First-principles data

Compound; Space group; Case; Theory; Volume [Å³/atom]
LaPd4Cu; Cmmm, #65; -; GGA-PBEsol; 17.3
MgCd7SSe7; P3m1, #156; -1% biaxial strain in the (0001) plane; GGA-PBEsol; 27.1
Ga3PAsSb; Cm, #8; -; GGA-PBEsol; 23.7
HfZrNbTe6; P3m1, #156; -0.8% biaxial strain in the (0001) plane; r2SCAN+rVV10; 29.1